Calculated properties

Within HSE, As_Te (site 2 of 2) in Cd4STe3 [Pmn21] (dopant: As, 16.7%) is found to have a computed widest gap near the Fermi level of 1.235 eV and a computed gap between filled and empty levels of 0.000 eV.

Within HLE17, a (010) slab of GaZnNO [Pmc21] (thickness t = 11.2 Å) is found to have an ionization energy of 6.66 eV.